## monoclinic Sr6Y2Al4O15 (C2, no. 5)
r2SCAN results
energy of the self-trapped hole level above the valence band maximum: 2.40 eV
hole self-trapping energy: 1.044 eV

## orthorhombic CdInBr3 (Pnma, no. 62)
HSE06 results
computed Eg: 2.86 eV

## orthorhombic Mg2Ag5Al (Pbam, no. 55)
r2SCAN results
shear modulus G: 28 GPa
Young's modulus E: 76 GPa

## triclinic La36W5SbO72 (P-1, no. 2)
HSE06 results
computed Eg: 0.00 eV

## cubic BaEuHfZrO6 (F-43m, no. 216)
HSE06 results
computed minimum direct band gap: 2.75 eV
mass density: 7.57 g/cm³
decomposition energy (negative if stable): 28 meV per atom

## LiPd2Ag (I4/mmm), (116) surface
r2SCAN results
E_vac − EF: 4.36 eV

## HgSiN2 (Pna21)
derived from a search for surface states (r²SCAN) results
surface-to-bulk band gap ratio (semilocal DFT): 97 %

## ZrB (Cmcm)
r2SCAN results
mass density: 6.26 g/cm³
decomposition energy (negative if stable): 68 meV per atom
cohesive energy per atom: 6.67 eV per atom
total density of states (TDOS) at EF: 0.57 per eV per atom
measured: ZrB (NaCl type, Fm-3m): density = 6.7 g/cm³ (from X-rays)

## trigonal Zn3SeS2 (P3m1, no. 156)
DD-RSH-CAM with spin-orbit coupling results
computed DD-RSH-CAM minimum direct gap minus fundamental gap: 0.00 eV

## orthorhombic ScVO4 (Cmcm, no. 63)
r²SCAN+U results
shear modulus G: 50 GPa
Young's modulus E: 127 GPa

## Ir2MnGa (Fm-3m)
r2SCAN results
highest magnetic moment on any atom: 3.74 μ_B
Js: 0.00 T
magnitude of the spin polarisation P at the Fermi energy: 0.00 %
FM stabilisation energy against the most favourable competing order: -40 meV per magnetic atom

## orthorhombic Ce2CoCuGe4(100) surface (Amm2, no. 38)
r²SCAN+rVV10 results
surface energy σ: 1.29 J/m^2